Q: What does r2SCAN+rVV10 give for a (110) slab of L21 ScNi2Ga (4.2-Å-thick slab)?
A: The specific surface energy is 1.6 J/m^2.

Task: estimate the PBEsol result for a (100) slab of Fe5Ga (Cmmm) (7.8-Å-thick slab).
Answer: specific surface energy 2.6 J/m^2